DFT results

- amorphous InGaZnO4 of low density (5.24 g/cm³), Zn atom (bonded to 4 O at 1.88 to 2.05 Å), defect-free, quenched sample 2: r²SCAN (remark: such values missed their lab check; a learned potential made the glass) ⁶⁷Zn C_Q -26.8 MHz, asymmetry parameter η of the electric field gradient tensor 0.18